Calculated properties

1. AlRhCoMg (space group F-43m): r²SCAN states at the Fermi level 0.27 per eV per atom
2. GaNi5Si (space group P4/mmm): r²SCAN interband ε2 (0.5 eV) 52, interband ε2 (0.75 eV) 44, interband ε2 (1 eV) 63, interband ε2 (1.25 eV) 49, interband ε2 (1.5 eV) 38, interband ε2 (2 eV) 17
3. KAmS2O8 (space group P-1): r2SCAN shifted to the HSE06 gap onset of direct absorption at 1 per μm 3.47 eV, theoretical onset above band gap 0.03 eV, onset of direct absorption at 10 per μm 5.75 eV, direct absorption at 589 nm 0.00 per μm, efficiency of an ideal solar cell 0.5 μm thick by direct absorption 1.1 %
4. Sn2PuKF8 (space group P-1): r2SCAN+U magnetisation 0.27 T
5. ScO (space group R-3m): r²SCAN nearest neighbours (Sc–O) 2.03 Å
6. PdTaZr2 (space group P4/mmm): r²SCAN reflectance (450 nm) 51 %, reflectance (550 nm) 66 %, reflectance (633 nm) 63 %, reflectance (650 nm) 64 %
7. C18H14F4I2N2S2 (space group P-1): HSE06 theoretical least direct gap 4.46 eV, theoretical band gap with spin-orbit coupling 4.43 eV, theoretical least direct gap with spin-orbit coupling 4.47 eV
8. InCa3O (space group P63/mmc): r²SCAN reflectance (450 nm) 44 %, reflectance (550 nm) 53 %, reflectance (633 nm) 48 %, reflectance (650 nm) 47 %
9. Pd5Mo (space group Cmmm): r²SCAN energy of formation -0.06 eV per atom
10. TlNaTeBr6 (space group P-31c): r2SCAN+rVV10 mean Bader charge (Na) 0.87 e, mean Bader charge (Tl) 0.72 e, mean Bader charge (Te) 1.44 e, mean Bader charge (Br) -0.51 e
11. C8H12NNaO10 (space group P-1): r2SCAN+rVV10 mean Bader basin volume (Na) 8.3 Å³, mean Bader basin volume (C) 8.6 Å³, mean Bader basin volume (O) 17.8 Å³, mean Bader basin volume (N) 7.4 Å³, mean Bader basin volume (H) 2.8 Å³
12. CrTlI4 (space group C2/c): r2SCAN+U+rVV10 volume 44.7 Å³ per atom